Computed values

CH3CH2CH2 adsorbed on the (110) facet of Mo3Si with Si as the terminating layer / RPBE//rev-vdW-DF2 (remark: the same calculation in rev-vdW-DF2 missed its lab check) / energy of formation from CH4(g) and H2(g): 2.22 eV
ordered Hf0.5Zr0.5O2 (space group Pc, no. 7), substitutional Si on the Hf site complexed with an interstitial H atom, polar orthorhombic phase, Hf and Zr in alternate (001) planes, charge -1, C1 symmetry, local vibrational mode: the 6th highest of 6, mainly a stretch of O-Si / r²SCAN (remark: its lab check passed, but had no case like this) / harmonic wavenumber: 833 1/cm / harmonic LVM frequency ω with ³⁰Si instead of ²⁸Si as the defect Si atom: 824 1/cm / harmonic wavenumber after ¹⁶O → ¹⁸O isotopic substitution of one oxygen atom 1.66 Å from the defect's silicon: 807 1/cm
gaseous GaH2(SiMe3), name: dihydrido(trimethylsilyl)gallium / ωB97X-D3(BJ) / center-to-ligand Ga-H separation: 1.580 Å / distance between Ga and Si: 2.401 Å / H-Ga-H bond angle: 115 degrees / H-Ga-Si bond angle (min.): 122 degrees / maximum H–Ga–Si valence angle: 123 degrees
tetragonal (P42/nmc) Hf0.5Zr0.5O2 with Cd on 9.38% of the cation sites and compensating vacancies on 4.69% of the O sites, stress-free, one quasi-random Zr15Hf14Cd3O61 cell / HSE06 (remark: the same calculation in r2SCAN+rVV10 missed its lab check; the tetragonal cell is distorted, and is tetragonal only on average; the cell is held, and may deform if free) / mean static relative permittivity at constant strain: 30.3 / smallest principal static relative permittivity, strain-clamped: 24.1 / second-largest principal static permittivity at constant strain: 30.6 / largest eigenvalue of the static dielectric tensor at fixed strain: 36.3
ScCl2⁺ + NCO⁻ channel in the electron-impact ion-pair dissociation of gas-phase ScCl2(NCO) / ωB97M-V//ωB97X-D3(BJ) (remark: not checked against measurements) / minimum energy thermochemically required for the reaction at 0 K: 8.82 eV
amorphous SiO2 with 2.1 OSiMe3 and 2.1 OH per nm², surface C atom (bonded to 3 H, and to C of the adsorbate; 0.3 Å below the adsorbate-free surface's top heavy atom) beside reacted acetic acid (turned into C3H7O2 (with CH3 from the slab, on Si)), coverage 0.69 per nm² / r2SCAN on r2SCAN+rVV10 geometries (remark: one small patch, and a learned potential made the glass; the surface is metastable, as it has a lower form; other products may be lower) / Q_Bader of C (ground state): 0.01 e / final-state Bader charge of C, including the core-hole charge: -1.09 e
zincblende GaAs (space group F-43m, no. 216), substitutional P on the Ga site / HSE06 / shortest P–As separation, defect charge 0: 2.42 Å / P off-site displacement, q = 0: 0.20 Å
CH3C(C)CHC(CH3)CH2O on Ru(10-11) / rev-vdW-DF2 / net charge of the adsorbed species by Bader analysis: -1.25 e / work function change upon adsorption at one adsorbate per 0.93 nm²: -0.96 eV / highest unscaled harmonic adsorbate frequency ω_max: 3007 1/cm
fluorinated m-HfO2(-111), F areal density 18.3 × 10¹⁴ cm⁻², reaction Hf* + 4 F* + TMEDA(g) → Hf vacancy + HfF4(TMEDA)(g) (TMEDA = tetramethylethylenediamine) at a top Hf atom (originally bonded to already come out onto the surface, 6.3 Å from its site, and has 6 F), rebuilt surface structure, A_cell = 1.31 nm² / r2SCAN+rVV10 (remark: not checked against measurements; the surface has many rebuilt forms, and lower ones may exist; the surface is metastable, as it has a lower form) / overall reaction energy per removed atom: 0.69 eV
4H-SiC, substitutional B on the C site, 4H polytype, charge 0, spin 1/2, on the quasi-cubic site of C, about C1 symmetry, nucleus: Si with 4 C at 1.88 to 1.90 Å, 4.77 Å from the atom with the most spin, mean of 2 alike / PBEsol on HSE06 geometries (remark: rough, as it's sensitive to the k-mesh; the isotropic part lacks core polarization) / isotropic part of the ²⁹Si hyperfine tensor: 3.51 MHz / ²⁹Si dipolar hyperfine coupling T (A∥ = a_iso + 2T): -2.89 MHz
Si–Sn hydrolysis (cluster: Si(OH)3-SnH3, model for: SiGeSn, reagent and solvent: water), associative route in pure H₂O, 3 explicit waters in addition to the reactants / ωB97M-V/SMD//B3LYP-D4 (remark: this method missed its lab check; the change with temperature is unreliable) / overall free-energy barrier ΔG‡ (80 °C, largest climb from the reactants or any earlier minimum): 66.9 kJ/mol / log10 of the per-bond transition state theory rate in s⁻¹ at 80 °C in pure H2O: 3.0 / overall free-energy barrier ΔG‡ (160 °C, largest climb from the reactants or any earlier minimum): 81.5 kJ/mol / log10 of the per-bond transition state theory rate in s⁻¹ at 160 °C in pure H2O: 3.1
Na + P system (two neutral atoms in free space), most stable electronic state found, E = 0 for the dissociated atoms / scalar-relativistic MP2 (remark: not checked against measurements) / interaction energy at a separation of 0.1 Å: 12196.6 eV / interaction energy at a separation of 0.125 Å: 8565.0 eV / interaction energy at a separation of 0.15 Å: 6323.4 eV / interaction energy at a separation of 0.2 Å: 3742.6 eV / interaction energy at a separation of 0.25 Å: 2358.6 eV / interaction energy at a separation of 0.3 Å: 1564.6 eV
beta-Si3N4 (space group P63/m, no. 176), substitutional Al on the Si site, [defect] = 1×10²⁰ cm⁻³, q = -1, ignoring scattering from mobile carriers / r2SCAN + T-matrix and Boltzmann transport (remark: this method missed its lab check on dopants that give free carriers; the defect's scattering is probably a little low; this method makes the pure crystal's conductivity far too high) / mode-averaged phonon-defect scattering rate at ν = 2 THz: 0.097 ns⁻¹ / mode-averaged phonon-defect scattering rate at ν = 3 THz: 1.2 ns⁻¹ / mode-averaged phonon-defect scattering rate at ν = 4 THz: 1.9 ns⁻¹ / mode-averaged phonon-defect scattering rate at ν = 6 THz: 14 ns⁻¹ / mode-averaged phonon-defect scattering rate at ν = 8 THz: 46 ns⁻¹ / mode-averaged phonon-defect scattering rate at ν = 12 THz: 55 ns⁻¹
the gas-phase dissociative ionization e⁻ + BH(OH)2 → BH(OH)⁺ + OH + 2 e⁻ / CCSD(T)//ωB97X-D3(BJ) (remark: not checked against measurements) / minimum energy thermochemically required for the reaction at 0 K: 13.31 eV
gaseous (SiH2O)3, name: cyclotrisiloxane / PBE0-D3(BJ)//ωB97X-D3(BJ) / ionization energy without geometry relaxation: 10.20 eV / adiabatic IE: 10.24 eV
180° polarization domain wall on (21-30) in wurtzite-structure Al0.833Y0.167N, array of kinks spaced 2.5 cells apart on an IDB*, wall moves as the kinks move, one random distribution of the atoms over 216 sites / PBEsol on r2SCAN+rVV10 geometries (remark: not checked against measurements; a lower form on the path isn't counted) / wall energy: 225 mJ/m²
bare (110)-oriented molybdenum surface, C atom (bonded to H and 2 C, and to 2 Mo of the surface; one of 2 alike) of intact adsorbed pyrrole, adsorbate coverage of 0.89 per nm² / r2SCAN+rVV10 / d(C–H): 1.08 Å / shortest C–C bond length: 1.47 Å / max. C-C bond distance: 1.48 Å / minimum adsorbate–substrate bond length d(C–Mo): 2.39 Å / distance from C to the farthest surface Mo atom bonded to it: 2.45 Å / vertical offset Δz from the highest non-H atom of the pre-adsorption surface: 2.1 Å
reaction cyclo[CH(SiI)CHCHCHCH]* → (Cp)* + SiI* on Sc/Si-terminated ScSi(010) (axes c < a < b) / harmonic transition-state theory on optB88-vdW//rev-vdW-DF2 (remark: the same calculation in rev-vdW-DF2 missed its lab check on barriers; the path may rise further; a lower path, on which other bonds change too, may exist; the barrier may be far too high, as the path may not begin at the reactant's lowest pose; only an estimate, as no saddle converged) / log10 of the forward rate constant in s⁻¹ at 200 °C: 4.3 / log10 of the forward rate constant in s⁻¹ at 300 °C: 5.6 / log10 of the forward rate constant in s⁻¹ at 400 °C: 6.5
the gas-phase reaction Ru(chd)(CO)2 + Si(OH)3(Si(OH)3) → Ru(Si(OH)3)2(chd)(CO)2, second reactant: a molecular model of an oxygen vacancy, which is an Si-Si bond; surface modeled: silica; chd: 1,3-cyclohexadiene / ωB97X-D3(BJ) / entropy change of the reaction at 298 K and 1 bar: -229.3 J/(mol K) / zero-point energy difference (products minus reactants): 12.9 kJ/mol
hydrogenated amorphous SiCN with 39 atomic percent hydrogen (simulated as Si36N22C28H54), reaction Si-C + HCl → Si-Cl + H-C of one molecule with one Si-C bond, at one 1.89 Å bond picked for a low transition state and for a low product, with the attacked Si bonded to 1 H, 1 N and 2 C, and the leaving C to 1 H and 3 Si at angles of 90°, 110° and 146° to the bond, with the molecule beside it, before it reacts / r2SCAN+rVV10 (remark: the glass is a bond-switching model) / separation between the Si under attack and the departing C: 1.89 Å / distance from the molecule-derived Cl to the attacked Si site: 4.51 Å / internuclear distance r from the transferred H to the Cl of the attacking molecule: 1.31 Å / distance of the transferred hydrogen atom from the leaving carbon atom: 3.83 Å
Ga-Zn-O in the amorphous phase (Ga:Zn at. ratio 1:2), Ga atom (bonded to 5 O; 3.94 Å from the defect) at an O vacancy (charge +2; the missing O was bonded to 4 Zn; nearest metals Zn at 2.2 Å, Zn at 2.6 Å, Zn at 3.0 Å, Ga at 3.1 Å and Zn at 3.2 Å) / LAK on r2SCAN geometries (remark: such values missed their lab check; a learned potential made the glass) / quadrupole interaction constant C_Q of the ⁷¹Ga nucleus: -13.5 MHz
H-passivated Si(111), reaction SiHCl(g) + H* → SiH2Cl* (insertion in a surface bond) at a surface Si atom, cell area 1.15 nm² / r2SCAN+rVV10 (remark: its k-points omit Γ, so the gap may be too wide) / energy of the slab's highest occupied state with respect to vacuum prior to reaction: -5.00 eV / lowest unoccupied eigenvalue of the slab prior to the step (E_vac = 0): -3.74 eV
ZnInGaO4 (space group R3m, no. 160), substitutional Ta on the In site / HSE06 / shortest Ta–O separation, defect charge +2: 1.99 Å / Ta off-site displacement, q = +2: 0.05 Å
aqueous conversion of [Si(C6H4O2)3]²⁻ (octahedral, singlet, ligand bound by 6 phenolic O) to [Si(C6H4O2)2(C6H5O2)(OH)]²⁻ (octahedral, singlet, ligand bound by 5 phenolic O, protonated at phenolic O), balanced by liquid water; ligand, in any protonation state: catecholate / PBE0-D3(BJ)/SMD//B3LYP-D4 with no outer waters (remark: not checked against measurements) / standard-state Gibbs free energy change (25 °C): 33.0 kJ/mol
Co(tmeda)(C2H5)Cl adsorbed on Co(0001), tmeda: tetramethylethylenediamine / r2SCAN+rVV10//rev-vdW-DF2 (remark: the same calculation in rev-vdW-DF2 missed its lab check; some starts fell apart, so it may be short-lived) / E_f [Co(s)/CH4(g)/NH3(g)/HCl(g)/H2(g) references]: 5.49 eV
three-layer MoS2/WS2/WS2 vdW heterostack with MoS2 at the bottom and stacking order AbA-CaC-AcA, bottom-up stacking notation, uppercase anions, strained into a commensurate 1×1 cell / optB86b-vdW (remark: not checked against measurements) / VBM relative to the vacuum level above: -5.418 eV / CBM vs. vacuum (top surface): -4.288 eV
Cu (111), bare, N,N-dimethylaniline adsorbed, surface cell area 0.88 nm² / r2SCAN+rVV10 / dipole moment change per cell upon adsorption (positive end outward = positive): 0.68 e Å / change in work function upon adsorption: -1.37 eV / ZPE correction to E_ads: -0.01 eV / ΔS_ads (harmonic, 250 °C, 1 bar): -176 J/(mol K)
polar orthorhombic (Pca21) HfO2 with Si on 6.25% of the cation sites and uncompensated vacancies on 3.12% of the O sites, stress-free, one quasi-random Hf30Si2O62 cell, uniform polarization reversal through the tetragonal structure / PBEsol (remark: the same calculation in r2SCAN+rVV10 missed its lab check; the tetragonal structure is distorted; real films switch at far lower fields) / intrinsic coercive field from max. dE/dP along the path, forward switching: 17.0 MV/cm / intrinsic E_c from the steepest slope of the path (backward): 11.6 MV/cm
amorphous oxide with a metal composition of In:Ga:Zn = 2:1:1, In atom (bonded to 6 O; to 5 O without the defect; 2.90 Å from the defect) at interstitial H (charge -1; as a hydroxyl; nearest metals Zn at 2.4 Å, Ga at 2.9 Å, In at 2.9 Å, In at 2.9 Å and In at 3.0 Å) / r²SCAN (remark: not checked against measurements; a learned potential made the glass; it may ionize in a larger cell; metals trap two of the electrons, and in HSE06 such forms are almost never as stable as charge +1; without the cell's charged background, about 0.2 eV higher per unit of positive charge; with the core hole its sign may differ) / In 1s binding energy shift in the initial-state approximation, relative to the In mean in the pristine film: -0.02 eV / change in the atom's initial-state In 1s binding energy on introducing the defect: -0.16 eV
(La, Nb) co-doped monoclinic Hf0.5Zr0.5O2 (P21/c) with 12.5% La and 12.5% Nb on the cation sites, relaxed lattice parameters and positions (zero stress), one Hf12Zr12La4Nb4O64 SQS, no configurational averaging / r²SCAN (remark: not checked against measurements) / one third of the trace of the optical dielectric tensor: 4.83
V + Br system (two neutral atoms in free space), most stable electronic state found, E = 0 for the dissociated atoms / scalar-relativistic CCSD(T) (remark: not checked against measurements) / interaction energy at a separation of 1.5 Å: 11.60 eV / interaction energy at a separation of 1.8 Å: 0.374 eV
zinc-blende GaP (space group F-43m), vacancy of P, charge +1, atom: P with 4 Ga at 2.31 to 2.39 Å, 3.9 Å from the defect / HSE06 ΔSCF on r2SCAN geometries (remark: such values missed their lab check, which had only other elements) / P 2p BE shift vs. pristine crystal: 0.44 eV